First-principles data

Task: estimate the DFT (r2SCAN) result for a (001)-oriented Ga8Ge surface (Fmmm).
Answer: surface energy 0.51 J/m²

Task: estimate the DFT (r2SCAN) result for the (110) surface of ZnAlON (Pmc21).
Answer: surface energy 1.79 J/m²

Q: What does r2SCAN+rVV10 give for the (0001) surface of ZnPdO3 (P-31c)?
A: The surface energy is 0.57 J/m².

Task: estimate the DFT (r2SCAN) result for the (10-1) surface of MgHg5S6 (C2).
Answer: surface energy 0.27 J/m²

Q: What does DFT (r2SCAN) give for a (211)-oriented CuSi2 surface (Fm-3m)?
A: The surface energy is 0.72 J/m².

Q: What does DFT (r2SCAN) give for a (0001)-oriented CdAlSiAs3 surface (P31) (remark: may be polar)?
A: The surface energy is 0.73 J/m².

Task: estimate the DFT (r2SCAN) result for a (110)-oriented ZnBe31O32 surface (P-4m2).
Answer: surface energy 3.90 J/m²

Task: estimate the r2SCAN+D4 result for the (0001) face of PtSe2 (platinum(IV) selenide) (R-3m).
Answer: surface energy 0.09 J/m²

Q: What does DFT (r2SCAN) give for the (100) surface of HfTiO (Cmmm)?
A: The surface energy is 2.05 J/m².

Q: What does DFT (r2SCAN) give for a (112)-oriented Ag2BeSiS4 surface (I-42m)?
A: The surface energy is 0.43 J/m².

Q: What does DFT (r2SCAN) give for a (311)-oriented spinel MnRh2O4 surface?
A: The surface energy is 1.63 J/m².

Task: estimate the DFT (r2SCAN) result for a (001)-oriented Co5Pt2 surface (C2/m).
Answer: surface energy 2.03 J/m²

Task: estimate the DFT (r2SCAN) result for a (0001)-oriented Mo4ReN3 surface (P3m1).
Answer: surface energy 2.21 J/m²

Q: What does DFT (r2SCAN) give for a (11-21)-oriented Fe2P-type Pd2Ge surface?
A: The surface energy is 1.27 J/m².

Task: estimate the DFT (r2SCAN) result for a (103)-oriented Co4Si3O12 surface (I-42d) (ISPIN = 1) (remark: may be polar).
Answer: surface energy 1.63 J/m²

Q: What does DFT (r2SCAN) give for a (111)-oriented Mg5Ag2P4 surface (I-42m)?
A: The surface energy is 0.76 J/m².